First-principles data

When the reaction PH2(tBu) → C4H10P* + H* (by P-H scission, with the H going to the surface's O, opening one of the surface's Si-O bonds; PH2(tBu) = (tert-butyl)phosphine) on amorphous SiO2 with 4.1 OH per nm² (1.45 nm² cell, gas at 10 Pa) is calculated with transition-state theory on optB88-vdW//r²SCAN+rVV10 (remark: r2SCAN+rVV10 missed its lab check on sticking probabilities; a lower path may exist; one patch of a glass that a learned potential made; the slab has a lower form; with estimated vibrations), the activation energy for reaction out of the adsorbed state from the Arrhenius equation at 250 °C is 2.51 eV, the log10(k/s⁻¹) from the adsorbed state at 250 °C is -13.0, the log10 of the backward rate constant (s⁻¹) at 250 °C is 2.2 and the log10 of forward reaction events per site per second at 250 °C, disregarding the reverse reaction is -16.5.